{"formula": "trigonal Er₃Sb₂Te", "sg": "P3̄m1, trigonal", "xc": "PET-OMat-S (machine-learned potential)", "elastic modulus C44 [GPa]": 49.54, "ν_H": 0.268, "longitudinal wave velocity of the polycrystalline aggregate [km/s]": 3.519, "S-wave velocity of the polycrystalline material [km/s]": 1.983, "Debye temperature Θ_D from the average sound velocity [K]": 213.7}